Simulation summary

crystal, case, functional, remark, atomic s spin population ρs in the PAW sphere [electrons], p-electron spin moment of the atom within its PAW sphere [electrons], local d spin magnetization in the PAW sphere [electrons]
amorphous InGaZnO4 with a low mass density of 5.24 g cm⁻³, "In atom (neighbours O at 2.07, 2.08, 2.14, 2.15 and 2.22 Å; nearest metal Zn at 2.98 Å; 6.47 Å from the defect) at an O vacancy holding one H (charge 0; as H on metal; the missing O was bonded to 2 Ga and 1 Zn; nearest metals Ga at 1.7 Å, Zn at 2.0 Å, Ga at 2.3 Å, Zn at 3.0 Å and Zn at 3.4 Å)", HSE06 on r2SCAN geometries, a learned potential made the glass; it may ionize in a larger cell; this form is never the stable one in HSE06, 0.002, 0.001, 0.001